{"formula": "orthorhombic CsLaTeBr2", "sg": "Cmcm", "xc": "r²SCAN+rVV10", "number of electrons in occupied 5p states per Cs atom": 6.0, "barycentre of the filled part of the Cs 5p band referenced to the valence band edge Ev [eV]": -7.21, "number of electrons in occupied 5d states per La atom": 1.7, "number of electrons in occupied 4f states per La atom": 0.2, "barycentre of the filled part of the La 4f band referenced to the valence band edge Ev [eV]": -0.93, "number of electrons in occupied 5s states per Te atom": 1.7}